Calculated properties

We ran PBEsol on ThCr2Si2-type SrCo2Si2 (space group I4/mmm) and found that its bulk modulus is 90 GPa.
When Ti3SnC (space group Pm-3m, cubic) is calculated with r2SCAN, the largest atomic moment is 0.42 μB, the magnetisation is 0.00 T, the size of the spin polarisation at Fermi level is 0.00 % and the lead of parallel spins over the best other order is -14 meV per magnetic atom.
When the (20-25) face of SeF6 (selenium(VI) fluoride) (space group R-3, rhombohedral) is calculated with r2SCAN+rVV10, the surface energy is 0.11 J/m2.
We ran G0W0 from r2SCAN (with r2SCAN's spin-orbit coupling added) on ZnIn2SnAs4 (space group I-42m) and found that its computed least direct gap by G0W0 with spin-orbit coupling is 0.36 eV and its computed excess of the least direct gap over the band gap by G0W0 with spin-orbit coupling is 0.00 eV.
We ran r2SCAN on Cu10Hg3Cd2Sn5S20 (space group C2) and found that its net moment is 0.00 μB/atom.
When Pt5CdSi (space group P4/mmm, tetragonal) is calculated with r2SCAN, the shear modulus is 65 GPa and the Young's modulus is 177 GPa.
We ran r2SCAN on Y3Ni6Si5 (space group Immm) and found that its energy of formation is -0.73 eV/atom.
When CdGa2SnAs4 (space group I-42m, tetragonal) is calculated with r2SCAN+rVV10, the net moment is 0.00 μB/atom.
When the (0001) surface of C40 CrSi2 (space group P6222) (no spin) is calculated with LDA, the surface energy is 2.24 J/m2.
When a neutral vacancy on the sulfur sublattice in CsSbS2 (space group P2_1/c, monoclinic) is calculated with r2SCAN, the change of the net moment by a vacancy is 0.00 μB.
We ran the study of a defect (r2SCAN, against HSE06's band edges) on Ni on Cu's site in Cu2HgGeTeS3 (space group Cm) and found that its defect's formation energy in mid-gap, under the growth that favours it is 0.53 eV.
When MgCdTi2O6 (space group R3) is calculated with r2SCAN, the energy of formation is -2.88 eV/atom.